With r2SCAN, we obtain for K2VO2(AsO4) [P21] a B0 of 18 GPa.
Calculations on monoclinic Pt₃Tl₂SeS₃ [Pm, no. 6] with r2SCAN+rVV10 yield a B0 of 81 GPa.
With PBE, we obtain for orthorhombic Be₃B₂O₃N₂ [Pmn2₁, no. 31] a B0 of 263 GPa.
With PBE, we obtain for MgNiN [P42/mmc] a B0 of 125 GPa.
With r2SCAN+rVV10, we obtain for chalcopyrite ZnGeAs₂ [I4̄2d, no. 122] a B0 of 73 GPa.
Calculations on Li3CaF5 [Cmcm] with r2SCAN yield a B0 of 68 GPa.
Calculations on orthorhombic Al₃Ni [Cmcm, no. 63] with r2SCAN yield a B0 of 120 GPa.
With PBE, we obtain for Co2FeS6 [Pnnm] a B0 of 134 GPa.